DFT results

We ran r²SCAN+rVV10 on the (111) HfRhBi surface [F-43m] (remark: may be polar) and found that its specific surface energy is 1.92 J m⁻².
When the (10-1) BaPbLa2Ga2O8 surface [P2_1] is calculated with r²SCAN, the specific surface energy is 0.89 J m⁻².